With LAK on r2SCAN geometries, we obtain for an O atom (bonded to 1 In and 3 Zn at 2.01 to 2.17 Å) in non-crystalline In–Ga–Zn oxide with [In]:[Ga]:[Zn] = 5:1:6 (defect-free, quenched sample 1) (remark: such values missed their lab check; a learned potential made the glass) a C_Q(¹⁷O) of 1.96 MHz.
With PBEsol on rescaled r2SCAN geometries, we obtain for a self-supporting film (orientation (111), thickness 0.77 nm) of rhodium aluminide (RhAl) (Pm-3m, No. 221) (9 atomic layers, both faces Al-terminated, 300 K, current along [1-21]) (remark: not checked against measurements) a Sharvin conductance per unit width of 5.71 G₀/nm, a Sharvin conductance per unit cross section GSh/A of 0.573 ×10¹⁵ S/m², a bulk-normalized ballistic conductance per area of 1.31 and a conductivity normalised by its bulk value at the same constant τ of 1.24.